Simulation summary

crystal	space group	theory	result	experimental value
RbAuF4 (rubidium tetrafluoroaurate(III))	P4_2/m, No. 84	PBE0	calculated band gap 5.9 eV	-
SrSO3 (strontium sulphite)	P2_1/m, No. 11	PBE	formation energy -2.2 eV per atom	SrSO3 (phase not stated): formation enthalpy = -1177 kJ/mol (298 K)